DFT results

Q: What does PBEsol on HSE06 geometries give for the complex formed by a Sc atom occupying an Al lattice site and the N vacancy in aluminum nitride (AlN) (charge -2, spin 1/2, about C1 symmetry, nucleus: Al with 4 N at 1.85 to 1.90 Å, 5.28 Å from the atom with the most spin)?
A: The quadrupole coupling eQVzz/h of ²⁷Al is -3.42 MHz and the net spin on the atom (in its Voronoi cell) is 0.010 electrons.